Simulation summary

[PET-OMat-S (machine-learned potential)] YRh3Al2 [P6/mmm]: frequency of the lowest Γ-point optical mode (negative values denote imaginary frequencies) = 15.97 cm⁻¹
[r²SCAN] anti-CdI2-type Ti2O [#164], +2% strain along the [1-100] axis, no transverse cell relaxation: frequency of the lowest Γ-point optical mode (negative values denote imaginary frequencies) = 159.7 cm⁻¹
[r²SCAN] SrNbNO2 [#99], [100], [001] shear strain component = +4.5%: frequency of the lowest Γ-point optical mode (negative values denote imaginary frequencies) = 136.7 cm⁻¹, average high-frequency dielectric constant = 4.940, orientationally averaged refractive index in the long-wavelength limit = 2.223
[HSE12s] BaMgRh2N2 [#123]: frequency of the lowest Γ-point optical mode (negative values denote imaginary frequencies) = -121.1 cm⁻¹
[MACE-MPA-0 (machine-learned potential)] ZnHfO3 [Amm2]: frequency of the lowest Γ-point optical mode (negative values denote imaginary frequencies) = 28.58 cm⁻¹
[GGA-PBEsol] NaSbSe2 [R-3m], on the lattice of NaGdSe2: frequency of the lowest Γ-point optical mode (negative values denote imaginary frequencies) = 70.37 cm⁻¹
[GGA-PBEsol] Sr2LaTaSe6 [#148], same cell size and shape as Ba2LaTaSe6: frequency of the lowest Γ-point optical mode (negative values denote imaginary frequencies) = 22.96 cm⁻¹
[GGA-PBEsol] Ta3Nb3As3Sb2P [#5], -1.5% biaxial strain parallel to (001): frequency of the lowest Γ-point optical mode (negative values denote imaginary frequencies) = 83.59 cm⁻¹
[r²SCAN] Al3GaO4 [P1], -2.4% uniaxial strain along [001]: frequency of the lowest Γ-point optical mode (negative values denote imaginary frequencies) = 134.1 cm⁻¹, average high-frequency dielectric constant = 3.869, orientationally averaged refractive index in the long-wavelength limit = 1.967
[SevenNet-l3i5 (machine-learned potential)] Ag2La2ON3 [#6]: frequency of the lowest Γ-point optical mode (negative values denote imaginary frequencies) = 47.81 cm⁻¹
[GGA-PBEsol] Ba2Te2SeS [#1], -2.4% biaxial strain parallel to (001): frequency of the lowest Γ-point optical mode (negative values denote imaginary frequencies) = 33.18 cm⁻¹
[GGA-PBEsol] Pt2Pd2Zn [#71]: frequency of the lowest Γ-point optical mode (negative values denote imaginary frequencies) = 57.09 cm⁻¹
[r²SCAN] LiTiRhPb [F-43m], at 2.5 GPa: frequency of the lowest Γ-point optical mode (negative values denote imaginary frequencies) = 167.6 cm⁻¹, average high-frequency dielectric constant = 20.84, orientationally averaged refractive index in the long-wavelength limit = 4.565, double refraction (ne − no) = 0.000
[rVV10] delta-GaSe, [1-100] axis strained uniaxially by +2%: frequency of the lowest Γ-point optical mode (negative values denote imaginary frequencies) = 11.88 cm⁻¹
[MACE-MPA-0 (machine-learned potential)] Nb4Pd [#12]: frequency of the lowest Γ-point optical mode (negative values denote imaginary frequencies) = 87.74 cm⁻¹
[PET-MAD-S 1.6 (machine-learned potential)] Ge4SSe2Te [#99]: frequency of the lowest Γ-point optical mode (negative values denote imaginary frequencies) = -127.8 cm⁻¹
[PET-MAD-S 1.6 (machine-learned potential)] AlNbO4 [#216]: frequency of the lowest Γ-point optical mode (negative values denote imaginary frequencies) = -32.94 cm⁻¹
[HSE] Sn5SSe4 [#139]: frequency of the lowest Γ-point optical mode (negative values denote imaginary frequencies) = -91.01 cm⁻¹
[GGA-PBEsol] CuNiO2 [C2/m], -0.5% biaxial strain in the (001) plane: frequency of the lowest Γ-point optical mode (negative values denote imaginary frequencies) = 123.6 cm⁻¹
[rVV10] W3MoSe8 [P-6m2], on the lattice of W3MoS8: frequency of the lowest Γ-point optical mode (negative values denote imaginary frequencies) = 26.20 cm⁻¹
[HSE] Ca2SeTe [#187]: frequency of the lowest Γ-point optical mode (negative values denote imaginary frequencies) = 68.32 cm⁻¹
[PET-OMat-S (machine-learned potential)] Al4PAs2Sb [I-42m]: frequency of the lowest Γ-point optical mode (negative values denote imaginary frequencies) = 86.95 cm⁻¹, Tr(κL)/3 at room temperature = 31.09 W/(m·K), κL perpendicular to c at room temperature = 32.12 W/(m·K), phonon thermal conductivity along the c-axis at room temperature = 29.02 W/(m·K), direction-averaged lattice contribution to the thermal conductivity at room temperature with every element isotopically pure = 31.48 W/(m·K)
[r²SCAN] BaCaF2 [#166], +1.6% strain along the [11-20] axis, no transverse cell relaxation: frequency of the lowest Γ-point optical mode (negative values denote imaginary frequencies) = 107.4 cm⁻¹
[GGA-PBEsol] CTi2 [#164]: frequency of the lowest Γ-point optical mode (negative values denote imaginary frequencies) = 257.7 cm⁻¹
[r²SCAN] InAl2P3 [#119], pressurized to 8 GPa: frequency of the lowest Γ-point optical mode (negative values denote imaginary frequencies) = 81.53 cm⁻¹, Tr(κL)/3 at room temperature = 32.45 W/(m·K), κL perpendicular to c at room temperature = 38.39 W/(m·K), direction-averaged lattice contribution to the thermal conductivity at room temperature with every element isotopically pure = 32.52 W/(m·K)
[HSE] W3Cr [#225]: frequency of the lowest Γ-point optical mode (negative values denote imaginary frequencies) = 176.1 cm⁻¹
[GGA-PBEsol] MnCoP4 [#10], same cell size and shape as MnRuP4: frequency of the lowest Γ-point optical mode (negative values denote imaginary frequencies) = 178.8 cm⁻¹
[GGA-PBEsol] C4SiGe5 [#8]: frequency of the lowest Γ-point optical mode (negative values denote imaginary frequencies) = 90.13 cm⁻¹
[r²SCAN] Sr4SnTe5 [#139], +1.5% strain along the [001] axis, no transverse cell relaxation: frequency of the lowest Γ-point optical mode (negative values denote imaginary frequencies) = -76.35 cm⁻¹
[r²SCAN] KSe8 [#119] (remark: doubtful: it relaxed to a cell whose proportions differ from the given one's by over 8%): frequency of the lowest Γ-point optical mode (negative values denote imaginary frequencies) = -108.8 cm⁻¹
[GGA-PBEsol] Hg3SbI3 [#6]: frequency of the lowest Γ-point optical mode (negative values denote imaginary frequencies) = 12.64 cm⁻¹
[LDA] Li3BN2 [#136], pressurized to 10 GPa: frequency of the lowest Γ-point optical mode (negative values denote imaginary frequencies) = 83.26 cm⁻¹